crystal; symmetry; system; theory; remark; result
cadmium mercury telluride Cd₄HgTe₅; #44; +1% uniaxial strain along [100]; LDA; -; "hole effective mass (harmonic mean over directions) 0.091 m0; E_strained − E_unstrained 0.412 meV/atom; stress along the uniaxial loading direction (positive for tension) 0.398 GPa"
HfNF; #216; -; LDA; doubtful; hole effective mass (harmonic mean over directions) 1.276 m0
HgBr2; -; sheet; GLLB-SC; doubtful; hole effective mass (harmonic mean over directions) 1.193 m0
α-cristobalite-like carbon dioxide; #92; -; PBEsol; -; hole effective mass (harmonic mean over directions) 1.401 m0
silver copper oxide AgCu₃O₂; #64; +1% biaxial strain in the (001) plane; PBE; -; hole effective mass (harmonic mean over directions) 0.456 m0
TiSiO4; I41md; -0.75% biaxial strain in the (100) plane; PBE; -; "hole effective mass (harmonic mean over directions) 1.662 m0; E_strained − E_unstrained 2.106 meV/atom; average of the two in-plane principal stresses (tension taken as positive) -4.721 GPa"
ScBN₂; #146; -; r²SCAN+D3(BJ); -; hole effective mass (harmonic mean over directions) 2.214 m0
Al₂CS; #160; -3.6% biaxial strain in the (0001) plane; r²SCAN+D3(BJ); doubtful; hole effective mass (harmonic mean over directions) 0.530 m0
cotunnite (lead(II) chloride); #62; +2.4% biaxial strain in the (010) plane; rSCAN; -; hole effective mass (harmonic mean over directions) 4.418 m0
indium aluminum nitride InAl₄N₅; #160; -; PBEsol; -; hole effective mass (harmonic mean over directions) 0.707 m0
In2Al2GaSb5; C2; -; PBEsol; -; hole effective mass (harmonic mean over directions) 0.073 m0
Ca3AsSb; Pmm2; -1% biaxial strain in the (001) plane; RPBE; doubtful; hole effective mass (harmonic mean over directions) 0.688 m0
Sn₃GeSi₂N₈; #6; at 4 GPa; LDA; doubtful; hole effective mass (harmonic mean over directions) 1.576 m0
Sr₃Te₂O₉; #167; -; LDA; -; hole effective mass (harmonic mean over directions) 1.349 m0
yttrium scandium indium nitride YSc₂InN₄; #166; +2% biaxial strain in the (10-10) plane, other dimensions held; PBEsol; -; "hole effective mass (harmonic mean over directions) 0.415 m0; E_strained − E_unstrained 13.27 meV/atom; average of the two in-plane principal stresses (tension taken as positive) 8.485 GPa"
Ba2GaTaO6; P4/mmm; -; LDA; -; hole effective mass (harmonic mean over directions) 1.427 m0
Sn₂ZrS₅Se; #156; on the lattice of Sn2PtS5Se; rev-vdW-DF2; -; hole effective mass (harmonic mean over directions) 0.689 m0
Sn₂Ge₂SeTe₃; #8; +0.8% uniaxial strain along [001]; PBE; doubtful; hole effective mass (harmonic mean over directions) 0.288 m0
Al₈P₇As; #25; +2% uniaxial strain along [010]; r2SCAN; -; hole effective mass (harmonic mean over directions) 0.353 m0
WMoS₂Se₂; #8; +3.6% uniaxial strain along [001], other dimensions held; PBE; -; hole effective mass (harmonic mean over directions) 0.690 m0
NaSnP; P63mc; +3% biaxial strain in the (10-10) plane; r2SCAN; doubtful; hole effective mass (harmonic mean over directions) 0.509 m0
strontium zirconium titanium oxide Sr₂ZrTiO₆; #38; at 4 GPa; PBEsol; doubtful; hole effective mass (harmonic mean over directions) 1.341 m0
W₄S₇Te; #8; -0.8% uniaxial strain along [100]; vdW-DF2; -; hole effective mass (harmonic mean over directions) 0.777 m0
scandium indium nitride ScInN₂; #166; -; PBE; -; hole effective mass (harmonic mean over directions) 0.418 m0
yttrium tantalate; #115; -; PBE; -; hole effective mass (harmonic mean over directions) 1.421 m0
CdZnSe2; P3m1; +3% shear strain between [1-100] and [0001]; PBEsol; doubtful: the differences between the cells may be largely numerical noise or rounding; hole effective mass (harmonic mean over directions) 0.193 m0
MgZnSSe; #156; at 6 GPa; r2SCAN; -; hole effective mass (harmonic mean over directions) 0.452 m0
YAs3O8; Cm; -; LAK; -; hole effective mass (harmonic mean over directions) 2.338 m0
magnesium cadmium zinc oxide MgCdZn₂O₄; #5; C2 order; mBJ; -; hole effective mass (harmonic mean over directions) 1.374 m0
W2S3Se; P3m1; +3% uniaxial strain along [11-20]; PBE+D3(BJ); -; "hole effective mass (harmonic mean over directions) 0.632 m0; E_strained − E_unstrained 10.43 meV/atom; stress along the uniaxial loading direction (positive for tension) 6.065 GPa"
hafnium germanate; #119; -; PBE; -; "hole effective mass (harmonic mean over directions) 4.137 m0; modulus of rigidity (Hill average) 59.50 GPa; aggregate Young's modulus Y (VRH) 160.4 GPa; C11 308.6 GPa; C12 94.71 GPa"
Ge₃Si₁₁; #44; -; PBE; -; hole effective mass (harmonic mean over directions) 0.191 m0